Simulation summary

RPBE run on dangling bond on an As atom bonded to one Al, one Ga and one In, near the interface of Al₂O₃ with As-terminated In₀.₅Ga₀.₅As(001), 1.0 Å into the In0.5Ga0.5As from interface 2, the lower As-terminated (001) face of In0.5Ga0.5As against Al2O3, total charge 0, reaction: As-H + HCl → As-Cl + H2 (remark: one path at one site in one model; an end point may not be fully relaxed; more than one step, with one saddle converged; not checked against measurements) finished: transition-state energy relative to the isolated neutral passivated site and gas-phase HCl = 2.40 eV